{"compound": "CsCl-type VMn", "system": "spin-unpolarized", "method": "r2SCAN", "density [g/cm³]": 7.57, "cohesive energy [eV/atom]": 4.10, "states at Fermi level [per eV per atom]": 0.24}
{"compound": "tetragonal YMn₈Al₄", "space_group": "I4̄m2", "method": "r2SCAN", "density [g/cm³]": 5.14, "cohesive energy [eV/atom]": 3.61, "states at Fermi level [per eV per atom]": 0.97}
{"compound": "Chevrel-phase TlMo₆Se₈", "method": "r2SCAN", "density [g/cm³]": 7.02, "energy above competing phases [meV/atom]": 44, "cohesive energy [eV/atom]": 4.34, "states at Fermi level [per eV per atom]": 0.59}
{"compound": "double perovskite Sr₂CoNbO₆", "space_group": "Fm3̄m", "method": "r2SCAN", "density [g/cm³]": 6.01, "energy above competing phases [meV/atom]": -18, "cohesive energy [eV/atom]": 5.94}
{"compound": "Rb2MnCl6", "space_group": "Fm-3m", "method": "r2SCAN+rVV10", "density [g/cm³]": 3.15, "energy above competing phases [meV/atom]": -85, "cohesive energy [eV/atom]": 3.27}
{"compound": "Ba2GaTaO6", "space_group": "Fm-3m", "method": "r2SCAN", "density [g/cm³]": 7.88, "energy above competing phases [meV/atom]": -13, "cohesive energy [eV/atom]": 6.20}
{"compound": "orthorhombic TaNiP", "space_group": "Pnma", "method": "r2SCAN", "density [g/cm³]": 11.76, "energy above competing phases [meV/atom]": -4, "cohesive energy [eV/atom]": 6.14, "states at Fermi level [per eV per atom]": 0.13}
{"compound": "rhombohedral Co₂Rh₄GaGe", "space_group": "R3̄m", "method": "PBE", "density [g/cm³]": 10.37, "energy above competing phases [meV/atom]": 74, "cohesive energy [eV/atom]": 5.17, "states at Fermi level [per eV per atom]": 0.78}
{"compound": "LaPtAl2Ge", "space_group": "I4mm", "method": "PBE", "density [g/cm³]": 7.54, "energy above competing phases [meV/atom]": -44, "cohesive energy [eV/atom]": 5.03, "states at Fermi level [per eV per atom]": 0.28}
{"compound": "Tl4AgInTe4", "space_group": "I222", "method": "r2SCAN+rVV10", "density [g/cm³]": 7.44, "energy above competing phases [meV/atom]": 64, "cohesive energy [eV/atom]": 2.83}
{"compound": "NaLi2N", "space_group": "Fm-3m", "method": "r2SCAN", "density [g/cm³]": 2.24, "cohesive energy [eV/atom]": 2.29}
{"compound": "tetragonal MgCoTe₂", "space_group": "I4̄2d", "method": "r2SCAN+rVV10", "density [g/cm³]": 4.73, "energy above competing phases [meV/atom]": 131, "cohesive energy [eV/atom]": 3.41}
{"compound": "U3N4S", "space_group": "R-3m", "method": "r2SCAN", "density [g/cm³]": 10.97, "energy above competing phases [meV/atom]": -7, "cohesive energy [eV/atom]": 6.59, "states at Fermi level [per eV per atom]": 0.55}
{"compound": "Ni2ZrTe2", "space_group": "I-42d", "method": "PBE", "density [g/cm³]": 7.08, "energy above competing phases [meV/atom]": -35, "cohesive energy [eV/atom]": 4.69}
{"compound": "orthorhombic CaIrAs", "space_group": "Pmc2₁", "method": "r2SCAN", "density [g/cm³]": 8.15, "energy above competing phases [meV/atom]": 29, "cohesive energy [eV/atom]": 4.88, "states at Fermi level [per eV per atom]": 0.57}
{"compound": "Rb2NiPdF6", "space_group": "Fm-3m", "method": "r2SCAN+U", "density [g/cm³]": 5.10, "energy above competing phases [meV/atom]": 2}
{"compound": "orthorhombic RbCeHgSe₃", "space_group": "Cmcm", "method": "r2SCAN+rVV10", "density [g/cm³]": 5.95, "energy above competing phases [meV/atom]": -11, "cohesive energy [eV/atom]": 3.78}
{"compound": "tetragonal Li₂IBr", "space_group": "I4̄2d", "method": "r2SCAN+rVV10", "density [g/cm³]": 3.24, "energy above competing phases [meV/atom]": 15, "cohesive energy [eV/atom]": 3.07}
{"compound": "K4PbO3", "space_group": "P-1", "method": "PBEsol", "density [g/cm³]": 3.69}
{"compound": "CuFeF4", "space_group": "C2/m", "method": "r2SCAN", "density [g/cm³]": 4.59, "energy above competing phases [meV/atom]": 61, "cohesive energy [eV/atom]": 4.16, "states at Fermi level [per eV per atom]": 0.46}
{"compound": "orthorhombic CoAsTe", "space_group": "Pmn2₁", "method": "PBE", "density [g/cm³]": 7.73, "energy above competing phases [meV/atom]": 15, "cohesive energy [eV/atom]": 3.71, "states at Fermi level [per eV per atom]": 0.26}
{"compound": "hexagonal Cs₃VF₅", "space_group": "P6₃/mcm", "method": "r2SCAN+U", "density [g/cm³]": 4.74, "energy above competing phases [meV/atom]": 142}
{"compound": "trigonal TlCrCl₃", "space_group": "P3₁21", "method": "r2SCAN+U", "density [g/cm³]": 4.85, "energy above competing phases [meV/atom]": 7}
{"compound": "WMo2Re5", "space_group": "Cmmm", "method": "PBE", "density [g/cm³]": 17.63, "energy above competing phases [meV/atom]": 146, "cohesive energy [eV/atom]": 7.39, "states at Fermi level [per eV per atom]": 0.95}
{"compound": "Rb3VCl5", "space_group": "P63/mcm", "method": "r2SCAN+rVV10", "density [g/cm³]": 3.27, "energy above competing phases [meV/atom]": 73, "cohesive energy [eV/atom]": 3.63}
{"compound": "Na5La6O6Br13", "space_group": "P2", "system": "no spin", "method": "r2SCAN", "density [g/cm³]": 4.61, "cohesive energy [eV/atom]": 4.66}
{"compound": "NaMnTe2", "space_group": "Pc", "measured": "NaMnTe2 (P3m1): density 4.068 g/cm³ (single crystal, X-ray density, single-crystal X-ray diffraction)", "method": "r2SCAN", "density [g/cm³]": 4.48, "energy above competing phases [meV/atom]": 160, "cohesive energy [eV/atom]": 2.80, "states at Fermi level [per eV per atom]": 0.17}
{"compound": "tetragonal CsPaOCl₄", "space_group": "P4/mcc", "system": "spin-unpolarized", "method": "r2SCAN", "density [g/cm³]": 3.75, "cohesive energy [eV/atom]": 4.76}
{"compound": "trigonal Al₂UO₆", "space_group": "P3̄1m", "method": "r2SCAN+U", "density [g/cm³]": 6.87, "energy above competing phases [meV/atom]": 14}
{"compound": "Cs2Mn2AsN", "space_group": "P4mm", "method": "r2SCAN", "density [g/cm³]": 4.14, "cohesive energy [eV/atom]": 2.98, "states at Fermi level [per eV per atom]": 0.539}
{"compound": "trigonal Ni₃Si₂O₅(OH)₄", "space_group": "P31m", "method": "r2SCAN+U+rVV10", "density [g/cm³]": 3.63, "energy above competing phases [meV/atom]": -27}
{"compound": "cubic Cs₂KLuCl₆", "space_group": "Fm3̄m", "method": "PBE", "density [g/cm³]": 3.23, "energy above competing phases [meV/atom]": -3, "cohesive energy [eV/atom]": 3.69}